With transition-state theory on r2SCAN+rVV10 (no better than guessing on published processes), we obtain for the initial uptake of MoOCl4 after the inhibitor acetic acid (100 Pa; a layer with a one-molecule gap in each cell wherever it stays) on bare (100) face of TiN vs. amorphous Al₂O₃ with 7.2 OH per nm² (at 10 Pa precursor) (remark: this method missed its lab check on sticking probabilities; first steps on ideal surfaces, not a film's selectivity; one patch of a glass that a learned potential made; the slab has a lower form; this approach missed its lab check on selectivity; uptake on TiN(100) is rough) a base-10 logarithm of the TiN(100)-to-Al₂O₃ uptake rate ratio at 250 °C of 10.7.